DFT (PBEsol) predicts that KHfPBr2 (P-6m2) (remark: without LO-TO splitting) has an ω_max(Γ) of 323 cm-1.
PET-OMat-S+D3(BJ) (machine-learned potential) predicts that CuGa5Te8 (P-42m) has a formation enthalpy of -0.26 eV per atom.